First-principles data

| crystal | space group | system | functional | remark | result |
|---|---|---|---|---|---|
| Si dangling bond back-bonded to three Si atoms near the HfO$_{2}$/Si(001) interface | - | 0.6 Å into the Si from interface 1, the upper (001) face of Si against HfO2, total charge 0, reaction: among the atoms of Si• + HF, a step that breaks Si-Si, Hf-F and O-H and forms Si-F, Si-H and O-Hf | r2SCAN+rVV10 + transition-state theory with a kT/h prefactor | one path at one site in one model; a more direct path may be much lower; an end point may not be fully relaxed; more than one step, with one saddle converged; not checked against measurements | log10 of the zero-point-energy-corrected forward reaction frequency in Hz (s⁻¹) at 125 °C -4.3; log10 of the zero-point-energy-corrected forward reaction frequency in Hz (s⁻¹) at 400 °C 3.0 |
| LiPt7 | Fm-3m | - | r²SCAN | not checked against measurements | open-sheet share of the Fermi surface area 93 %; S$_{h}$,closed/S$_{FS}$ (area ratio, closed hole pockets to total Fermi surface) 7 % |
| amorphous SiO2 with 4.1 OH per nm² | - | reaction O-[C2H6ClSi]* + MoO2Cl2 → O-MoOCl2(O[C2H6ClSi])* at a full inhibitor layer of dichlorodimethylsilane (bound by SiMe2Cl2 + H* → SiC2H6Cl* + HCl; 2.8 per nm²), 1.45 nm² cell | r2SCAN+rVV10 | not checked against measurements; one patch of a glass that a learned potential made; the slab has a lower form | E$_{TS}$ relative to the separated reactants 1.12 eV; E$_{a}$ from the adsorbed state 1.57 eV; reaction energy before product desorption, relative to the separated reactants -0.35 eV |
| O$_{2}$ on O-precovered Rh(111) (9.9 O/nm²) | - | surface cell area 1.01 nm² | optB88-vdW//rev-vdW-DF2 | the same calculation in rev-vdW-DF2 missed its lab check on clean surfaces; the layer rearranges into a higher form than its reference, and a lower one may exist; the search may have missed a lower arrangement of the layer | E$_{ad}$ (negative = bound) -0.43 eV |
| WOCl$_{4}$ on the bare RuAl(110) surface | - | coverage 1.00 per nm², reacted: split into WOCl3 (on Al and Ru) and Cl (on Al and Ru), 1 W-Cl bond opened | r2SCAN+rVV10 | this method missed its lab check; other products may be lower | ΔE$_{ads}$, reactive, from the gas phase (exothermic < 0) -4.57 eV |
| amorphous ternary oxide containing indium and gallium in a mole ratio of 1 to 1 | - | In atom (bonded to 5 O; to 6 O without the defect; 2.60 Å from the defect) at interstitial H (charge +1; as a hydroxyl; nearest metals Ga at 2.4 Å, In at 2.6 Å, In at 2.6 Å, In at 2.9 Å and In at 3.2 Å) | HSE06 on r2SCAN geometries | such values missed their lab check, which had only other elements; a learned potential made the glass | indium-115 quadrupolar coupling C_Q 364 MHz |
| a-In–Ga–Zn–O with cation ratio In:Ga:Zn = 1:3:2 | - | O atom (bonded to 1 In, 1 Ga and 1 Zn; 3.91 Å from the defect) at interstitial H (charge -1; as a hydroxyl; nearest metals Ga at 2.5 Å, Zn at 2.5 Å, Ga at 2.6 Å, In at 3.0 Å and Zn at 3.4 Å) | HSE06 on r2SCAN geometries | such values missed their lab check; a learned potential made the glass; metals trap two of the electrons, and in HSE06 such forms are almost never as stable as charge +1 | electric quadrupole coupling constant C_Q of the O-17 nucleus 5.28 MHz |
| non-crystalline HfO$_{2}$ with 6.7 surface OH groups per square nanometer | - | H2O adsorbed on a full inhibitor layer of methoxytrimethylsilane (bound by SiMe3(OMe) + H* → SiC3H9* + CH4O; 2.5 per nm²), 1.19 nm² supercell | ωB97M-V//r2SCAN+rVV10 | r2SCAN+rVV10 missed its lab check on layers' densities and losses; one patch of a glass that a learned potential made | energy change on adsorption of the intact molecule (negative if bound) -1.02 eV |
| MoZn$_{6}$ | Fm$\bar{3}$m | - | rev-vdW-DF2 | not checked against measurements | enthalpy of formation -0.03 eV atom⁻¹ |
| cyclo[CH2CH2CH2CH2CH2CH2] adsorbed on Mo/N-terminated β-Mo2N(001) | - | - | r2SCAN+rVV10//rev-vdW-DF2 | the same calculation in rev-vdW-DF2 missed its lab check on binding energies | Gibbs adsorption energy within the harmonic approximation at 200 °C and 10 Pa 0.27 eV; Gibbs adsorption energy within the harmonic approximation at 300 °C and 10 Pa 0.50 eV; Gibbs adsorption energy within the harmonic approximation at 400 °C and 10 Pa 0.72 eV |
| a-InGaZnO$_{4}$ at a low density of 4.75 g/cm³ | - | O atom (bonded to 4 Zn at 1.94 to 2.05 Å), pristine structure from quench run 4 | LAK on r2SCAN geometries | such values missed their lab check; a learned potential made the glass | electric quadrupole coupling constant C_Q of the O-17 nucleus -2.33 MHz |
| gaseous CH3CH(OH)CH2NCH2 | - | N$_{2}$ bath gas at 100 Pa, reactant at 10 Pa | unimolecular rate theory on CCSD(T)//PBE0-D3(BJ) | the same calculation in ωB97M-V missed its lab check on main-group rates; faster routes may be missing | log10 of the upper limit to the total single-step unimolecular decomposition rate in s⁻¹ at 100 °C -23.8; log10 of the upper limit to the total single-step unimolecular decomposition rate in s⁻¹ at 200 °C -14.6; log10 of the upper limit to the total single-step unimolecular decomposition rate in s⁻¹ at 300 °C -8.5; log10 of the upper limit to the total single-step unimolecular decomposition rate in s⁻¹ at 400 °C -4.2; temperature at which the upper bound on the total single-step unimolecular decomposition rate constant reaches 0.01 s⁻¹ 465 °C |